Compound, Symmetry, System, Functional, Remark, Result
(010)-oriented InGaAlP3 surface, Cc, 5.9 Å film, r2SCAN+D3(BJ), -, electron affinity (EA) 4.50 eV
LiAg2VS3Se, Cm, -, LDA, -, mh* (harmonic average over directions) 0.667 m_e; excess enthalpy over a mechanical mixture of R3m Ag3VS3Se and R3m Li3VS3Se -12.52 meV per atom
ordered InP0.5As0.5, P3m1, "V_As^× (site 1 of 4), 48-atom cell", HSE06, doubtful, calculated widest band gap in the vicinity of the Fermi level 0.270 eV; total magnetization of the cell 1 Bohr magnetons
orthorhombic CuGeO3, Pmma, "Mg substituting for Ge, 1 in 6", r2SCAN+rVV10, not the ground state, length of lattice vector a 8.117 angstrom; unit-cell parameter b 2.936 angstrom; c 4.787 angstrom; average distance from the dopant site to its 4 nearest neighbors 1.934 angstrom; relative change in volume per atom -2.053 %
AgAuCl4, C2/c, "free-standing 2D crystal, 1 layer", HISS+SOC, -, calculated Eg 3.09 eV
(11-20)-oriented La2Y3 surface, R-3m, 3.6 Å film, HSE06, doubtful: it includes the strain energy of another functional's geometry, surface energy σ 0.96 J/m^2
Y5Te, -, "(110)-oriented film, about 13 Å thick, with Sc for the outermost Y", HSE06, -, calculated Eg 0.00 eV
Nb4AlC2P, P-6m2, "neutral C-on-P antisite, 32-atom cell", r2SCAN+SOC, -, electronic density of states near the Fermi level (within about 0.4 eV) 0.372 states/eV per atom
Cd5Zn2S6Se, R3m, "Se_i^×, 42-atom cell", HLE16, -, calculated widest band gap in the vicinity of the Fermi level 1.547 eV; calculated electronic gap between occupied and empty levels 1.547 eV
Zr2GaSb3, P-4m2, "neutral Zr-on-Sb antisite (9-fold site), 24-atom cell, from the pure elements", r2SCAN+rVV10, doubtful: it includes the strain energy of another functional's geometry, E_f 2.64 eV
Mg2Cd3Zn3O8, Pm, "Mg_i^×, 32-atom cell", HSE06, -, calculated widest band gap in the vicinity of the Fermi level 1.312 eV; calculated electronic gap between occupied and empty levels 1.312 eV
Na8Cu5O10, Cm, -, r²SCAN, -, electronic density of states near the Fermi level (within about 0.4 eV) 0.156 states/eV per atom; degree of spin polarisation around EF 80.49 %; maximum local spin moment 0.589 Bohr magnetons